1. bare Si(100), with buckled dimers (p(2×2)), As atom (in AsH2; bonded to 2 H, and to Si of the surface) of reacted AsH3 (split into AsH2 (on Si) and H (on Si)), coverage 0.85 per nm²: r²SCAN+rVV10 (remark: other products may be lower) shortest As–H bond 1.52 angstrom, max. As-H bond distance 1.53 angstrom, As–Si bond length to the surface 2.38 angstrom, Δz above the uppermost heavy atom of the adsorbate-free surface 1.9 angstrom
2. bare (110) face of NiAl, O atom (bonded to H and O, and to Al of the surface) of intact adsorbed H2O2, at a coverage of 1.08/nm²: r²SCAN ΔSCF on r²SCAN+rVV10 geometries (remark: its lab check passed, but had no case like this; at best metastable, as a reacted form is lower) EB(O 1s) (EF = 0, calibrated to one experimental line) 533.35 eV
3. amorphous In-Ga-Zn-O (In:Ga:Zn = 1:3:2), O atom (neighbours Ga at 1.80 Å (which has 3 O), Zn at 1.94 Å (4 O), Zn at 2.01 Å (4 O); 1.85 Å from the defect) at an O vacancy (charge +1; the missing O was bonded to 2 Ga and 1 Zn; nearest metals Ga at 1.6 Å, Ga at 1.9 Å, Zn at 2.1 Å, Zn at 3.8 Å and Ga at 3.8 Å): r²SCAN (remark: a learned potential made the glass; this form is never the stable one in HSE06) s-like net spin within the atom's PAW radius 0.006 electrons, p-electron spin moment of the atom within its PAW sphere 0.066 electrons
4. lithium tantalate (LiTaO3) (R3c, rhombohedral), LiNbO3 prototype, uniaxial deformation normal to the (0001) plane, zero transverse strain: r²SCAN (remark: on a k-mesh that may miss the band edges; past the first instability in r2SCAN) calculated Eg at 18.8% strain in tension 4.54 eV, calculated Eg at 19.1% strain in tension 4.55 eV, calculated Eg at 19.5% strain in tension 4.55 eV, calculated Eg at 21% strain in tension 4.59 eV
5. the gas-phase dissociative ionization e⁻ + GeCl(NH2)3 → Ge(NH2)3 + Cl⁺ + 2 e⁻: ωB97M-V//ωB97X-D3(BJ) (remark: not checked against measurements) thermodynamic energy threshold E_thr at 0 K 17.26 eV
6. TiCl2(ads) → TiCl(ads) + Cl(ads) on TiN(100) with mixed N/Ti termination: rev-vdW-DF2 (remark: this method missed its lab check; the saddle has no imaginary mode on a rigid slab) activation energy (Ea) relative to the adsorbed reactant state 1.65 eV
7. amorphous Ga-Zn-O with Ga:Zn = 1:2, O atom (bonded to 4 Zn; 3.02 Å from the defect) at an O vacancy holding one H (charge -1; as H on metal; the missing O was bonded to 4 Zn; nearest metals Zn at 1.6 Å, Zn at 1.8 Å, Zn at 1.9 Å, Zn at 2.1 Å and Zn at 2.9 Å): LAK on r²SCAN geometries (remark: such values missed their lab check; a learned potential made the glass; it may ionize in a larger cell; metals trap two of the electrons, and in HSE06 such forms are almost never as stable as charge +1; the sign means little, as η is near 1) C_Q (e²qQ/h) of ¹⁷O -2.40 MHz
8. reconstructed clean β-Si3N4(0001) surface after replacement of 4.0 N atoms per nm² with 3 Cl each, cell area 1.50 nm²: r²SCAN+rVV10 (remark: a rebuilt layer, which a real surface needn't reach) mean Bader charge on the unmodified surface, lifted Si bonded to 3 added Cl 3.07 e, mean Bader charge of lifted surface Si bonded to 3 Cl from the added atoms, after modification 3.07 e, Si–N bond length before modification, averaged over the intact back bonds of raised surface Si bonded to 3 added Cl 1.624 angstrom, mean d(Si–N) of intact back bonds after modification (lifted surface Si bearing 3 added Cl) 1.745 angstrom
9. displacement of H2O from [Ir(NH3)3(H2O)3]³⁺ by NH3 to form [Ir(NH3)4(H2O)2]³⁺ in aqueous solution: PBE0-D3(BJ)/SMD//B3LYP-D4 with no outer waters (remark: the same calculation in ωB97M-V/SMD missed its lab check; the method's mean absolute error on like measurements is 8.8 log units) binding constant expressed as log10 K at 25 °C 12.8
10. wurtzite Al0.75Sc0.25N doped with 12.5% Y on the cation sites, fully relaxed, single Al30Sc12Y6N48 SQS: DFT-LDA √(C33^D/ρ) 8.16 km s⁻¹
11. free pair of neutral hydrogen and selenium atoms, lowest-lying state found, measured from the free-atom dissociation limit: scalar-relativistic r²SCAN (remark: not checked against measurements) interatomic potential energy U(r) at r = 0.6 Å 47.10 eV, interatomic potential energy U(r) at r = 0.7 Å 26.84 eV, interatomic potential energy U(r) at r = 0.8 Å 14.40 eV, interatomic potential energy U(r) at r = 0.9 Å 6.768 eV, interatomic potential energy U(r) at r = 1 Å 2.131 eV, interatomic potential energy U(r) at r = 1.1 Å -0.625 eV
12. clean Pt(111), reaction Ru(dmbd)(CO)3 → Ru(dmbd)(CO)2* + CO* (Ru(dmbd)(CO)3 = tricarbonyl(2,3-dimethylbutadiene)ruthenium), 1.07 nm² slab cell, gas phase at 10 Pa: transition-state theory on rev-vdW-DF2//r²SCAN+rVV10 (remark: this method missed its lab check on sticking probabilities; its electronic state is in doubt; the adsorbed molecule has a nearly broken bond) Arrhenius activation energy of the reaction from the adsorbed state at 250 °C 0.17 eV, log k (base 10, k in s⁻¹) for the surface reaction from the adsorbed state at 250 °C 11.3
13. free pair of neutral scandium and gold atoms, lowest-lying state found, measured from the free-atom dissociation limit: scalar-relativistic MP2 (remark: not checked against measurements) interatomic potential energy U(r) at r = 1 Å 155.4 eV, interatomic potential energy U(r) at r = 1.1 Å 97.88 eV, interatomic potential energy U(r) at r = 1.2 Å 61.95 eV, interatomic potential energy U(r) at r = 1.3 Å 39.19 eV, interatomic potential energy U(r) at r = 1.4 Å 24.69 eV, interatomic potential energy U(r) at r = 1.5 Å 15.13 eV
14. one W atom replacing one Si atom 4.6 Å under the Si-terminated (111) face of NiSi2, structural relaxation displaces tungsten from the site: rev-vdW-DF2 (remark: this method missed its lab check on pure metals) substitution energy E_sub (W on the Si site, elemental solid reference states) 1.50 eV
15. the gas-phase reaction BiH2Ph → BiH + C6H6: r²SCAN-D4//PBE0-D3(BJ) (remark: not checked against measurements; the products need a change of spin) one-step enthalpy of the transition state relative to the reactants at 298 K 105.2 kJ/mol
16. gas-phase dissociative ionization e⁻ + SeH(NHMe) → SeH + NHMe⁺ (rearranged) + 2 e⁻: r²SCAN-D4//ωB97X-D3(BJ) (remark: not checked against measurements) thermodynamic energy threshold E_thr at 0 K 8.21 eV
17. the gas-phase dissociative electron attachment e⁻ + AlHI → AlI + H⁻: CCSD(T)//ωB97X-D3(BJ) (remark: not checked against measurements) thermodynamic energy threshold E_thr at 0 K 0.83 eV
18. gallium(III) nitride (GaN), vacancy-H pair (Vac(N)–H(i)), charge +1, spin 1/2, about Cs symmetry, nucleus: Ga with 3 N at 1.91 to 1.95 Å, with the most spin, mean of 2 alike: PBEsol on HSE06 geometries (remark: this charge is never the stable one; the isotropic part lacks core polarization) ⁶⁹Ga isotropic hyperfine coupling 775 MHz, ⁶⁹Ga anisotropic hyperfine parameter b (A∥ = a + 2b) 48.9 MHz
19. amorphous In-Ga-Zn oxide (In:Ga:Zn = 2:2:1), 12 non-hydroxyl O atoms (those within 4 Å of the defect) at interstitial H (charge +1; as a hydroxyl; nearest metals Ga at 2.4 Å, Zn at 2.5 Å, Ga at 2.5 Å, Ga at 2.8 Å and In at 2.9 Å): r²SCAN (remark: not checked against measurements; a learned potential made the glass; includes a lasting rearrangement of the glass; without the cell's charged background, about 0.2 eV higher per unit of positive charge) mean initial-state O 1s core-level shift (CLS) in binding energy vs. the same atoms without the defect -0.10 eV
20. clean Cu(111), surface Cu atom (bonded to 9 Cu, and to N of the adsorbate; 0.2 Å above the adsorbate-free surface's top heavy atom) beside intact adsorbed pyridine, at a coverage of 1.14/nm²: r²SCAN ΔSCF on r²SCAN+rVV10 geometries (remark: its lab check passed, but had no case like this) EB(Cu 2p3/2) (EF = 0, calibrated to one experimental line) 932.53 eV, Cu 2p3/2 chemical shift referenced to the substrate's own Cu 2p3/2 line -0.28 eV, Cu 2p3/2 core-level shift excluding final-state screening, relative to the same line of the substrate -0.16 eV, relaxation contribution to the Cu 2p3/2 chemical shift with respect to the substrate peak -0.12 eV
21. Ti(CH2)(CH3) adsorbate on the Si termination of TiSi(210) (axis convention b < c < a): optB88-vdW//rev-vdW-DF2 (remark: the same calculation in rev-vdW-DF2 missed its lab check) E_form (ref. Ti(s), CH4(g), H2(g)) 1.03 eV
22. loss of CO from Ni(CO)3(NH3) to give Ni(CO)2(NH3) in the gas phase: B2GP-PLYP-D3(BJ)//ωB97X-D3(BJ) (remark: not checked against measurements) bond dissociation energy D_0 1.54 eV
23. bare Ru(0001), reaction RuO4 → RuO3* + O* at a full inhibitor layer of N,N-dimethylaniline (bound by PhNMe2 → C8H10N* + ½ H2; 1.9 per nm²), less one molecule per cell,, 1.57 nm² cell: optB88-vdW//r²SCAN+rVV10 (remark: not checked against measurements; an unconfirmed saddle; its electronic state is in doubt) ETS − E(separated reactants) -4.99 eV, TS energy on the inhibited surface relative to that on the uninhibited surface, each at its best site -0.43 eV
24. one Ti atom on free-standing pristine monolayer h-BN, at 4% biaxial tension: rev-vdW-DF2 on r²SCAN+rVV10 geometries (remark: the same calculation in r2SCAN+rVV10 missed its lab check) depth of the deepest binding site below the free-atom energy (positive if bound) 1.12 eV, saddle-point energy for passing through, measured from the free-atom limit 1.86 eV